{"compound": "HgZnSSe", "space_group": "P3m1", "system": "(11-20)-oriented surface, t_film = 4.1 Å", "method": "optB88-vdW", "remark": "doubtful: it includes the strain energy of another functional's geometry", "E_surf [J/m2]": 0.33}
{"compound": "ZrSSe", "system": "neutral V(Se) center (site 2 of 3) in a sheet, 24-atom cell, chemical potentials of the pure elements", "method": "MACE-MPA-0 (machine-learned potential)", "formation energy [eV]": 2.24}
{"compound": "ScZnInO4", "space_group": "R3m", "system": "(11-20) surface, 8.5 Å film", "method": "DFT-LDA", "remark": "doubtful: it includes the strain energy of another functional's geometry", "E_surf [J/m2]": 1.30}
{"compound": "HfTi3Si3Ge", "space_group": "Pm", "system": "Mo(Ti) center (site 3 of 3), substitution level 1/12", "method": "r²SCAN", "a-axis length [angstrom]": 5.073, "unit-cell edge length b [angstrom]": 3.690, "c-axis length [angstrom]": 6.646, "⟨d⟩ from the doped site to its 7 NNs [angstrom]": 2.665, "relative change in volume per atom [%]": -0.400}
{"compound": "Ti2SnGeO8", "space_group": "Immm", "system": "(001)-oriented surface, t_film = 9.8 Å", "method": "GGA-PBEsol", "theoretical VBM–CBM gap [eV]": 1.38}
{"compound": "LaLu5ScAlO12", "space_group": "Cm", "method": "MACE-MPA-0+D3(BJ) (machine-learned potential)", "remark": "doubtful: the cell and its end members may not have kept one structure", "formation energy referenced to the Cm phases of LaLu5Al2O12 and LaLu5Sc2O12 [meV/atom]": 26.74}
{"compound": "Sn3Ge3Se2STe3", "space_group": "Cm", "method": "DFT-LDA", "cell volume per atom [Å^3/atom]": 25.8}
{"compound": "CoNiGeSi", "space_group": "Pmm2", "system": "(110)-oriented surface, t_film = 4.4 Å", "method": "r²SCAN", "vacuum work function [eV]": 4.93}
{"compound": "CdHgS2", "space_group": "R3m", "system": "P(S) center (next to 3 Cd and 1 Hg), substitution level 1/14", "method": "r²SCAN", "a-axis length [angstrom]": 4.176, "c-axis length [angstrom]": 20.47, "⟨d⟩ from the doped site to its 4 NNs [angstrom]": 2.481, "relative change in volume per atom [%]": -0.168}
{"compound": "TiNiSi2", "space_group": "Pmn2_1", "system": "(100)-oriented surface, t_film = 7.6 Å", "method": "GGA-PBEsol", "vacuum work function [eV]": 4.35}
{"compound": "AlS (aluminum monosulfide)", "system": "ultrathin sheet", "method": "r2SCAN+D3(BJ)", "electron affinity χ [eV]": 3.87}
{"compound": "LuYTa2O8", "space_group": "C2", "system": "N(O) center (site 1 of 4), x_N = 12.5%", "method": "GGA-PBEsol", "theoretical largest eigenvalue gap in the neighborhood of the Fermi level [eV]": 2.865, "theoretical highest occupied to lowest unoccupied eigenvalue gap [eV]": 0.187}
{"compound": "D022 TaPd3", "space_group": "I4/mmm", "system": "(100) surface, 5.9 Å film", "method": "DFT-LDA", "remark": "doubtful: it includes the strain energy of another functional's geometry", "E_surf [J/m2]": 2.69}
{"compound": "Ni3AgZn4", "space_group": "Cmmm", "system": "(010)-oriented surface, t_film = 12.0 Å", "method": "GGA-PBEsol", "vacuum work function [eV]": 4.53}
{"compound": "NbWSe2Te2", "space_group": "P3m1", "system": "Cl(Te) center (site 1 of 4), substitution level 1/12", "method": "GGA-PBE", "remark": "doubtful: the average over energy may be far from the value at the Fermi level itself, and can even change the other way", "electronic density of states near the Fermi level (within about 0.4 eV) [states/eV per atom]": 0.487}
{"compound": "low quartz (silica)", "system": "N(O) center, x_N = 16.7%", "method": "GGA-PBEsol", "remark": "doubtful", "relative change in volume per atom [%]": 2.492}
{"compound": "Mg2Ge2AsP3", "space_group": "C2", "method": "PBE+D3(BJ)", "remark": "doubtful: it includes the strain energy of another functional's geometry", "formation energy [eV/atom]": -0.27}
{"compound": "Mn3Ir", "space_group": "P63/mmc", "system": "(0001) surface, 8.1 Å film", "method": "MACE-MPA-0 (machine-learned potential)", "E_surf [J/m2]": 2.31}
{"compound": "SiGeAs2O", "space_group": "P2_1", "method": "HSE", "theoretical VBM–CBM gap [eV]": 1.30}
{"compound": "OsZr", "space_group": "Pm-3m", "system": "neutral Zr vacancy, 32-atom cell, Zr-rich", "method": "GGA-PBE", "formation energy [eV]": 4.50}
{"compound": "ZnCr2O4 (zinc chromite)", "space_group": "I4_1/amd", "system": "Cu(Zn) center, substitution level 1/4", "method": "GGA-PBEsol", "a-axis length [angstrom]": 5.901, "c-axis length [angstrom]": 8.090, "⟨d⟩ from the doped site to its 4 NNs [angstrom]": 1.966, "relative change in volume per atom [%]": -0.599}
{"compound": "MnCoP", "space_group": "Pnma", "system": "(010)-oriented surface, t_film = 5.1 Å", "method": "r²SCAN", "net magnetization [μ_B/atom]": 1.35}
{"compound": "In3Ga2P2As3", "space_group": "R3m", "system": "(11-20)-oriented surface, t_film = 6.2 Å", "method": "r²SCAN", "theoretical Eg^dir [eV]": 0.951}
{"compound": "lautite (CuAsS)", "system": "neutral V(S) center, 24-atom cell, chemical potentials of the pure elements", "method": "PET-MAD-S 1.6 (machine-learned potential)", "formation energy [eV]": 2.09}